Simulation summary

fcc Cu Σ17[1-10](334) symmetric tilt GB by r²SCAN (remark: a lower structure may exist; may depend on the cell's size) => minimum Cu-Cu distance 2.36 Å